DFT results

reaction Ta(CH3O)N* + H* → TaN* + CH3OH* on N-terminated ε-TaN(10-11) / rev-vdW-DF2 (remark: a much lower path may exist) / Ta–O distance in the transition state, breaking bond 2.30 Å / O-H bond length in the transition state (forming bond) 1.15 Å / abs(ν_imag) at the TS, rigid slab 1058 cm-1 / Q_ads^TS (Bader, net) -0.51 e / zero-point energy contribution to the forward activation barrier -0.01 eV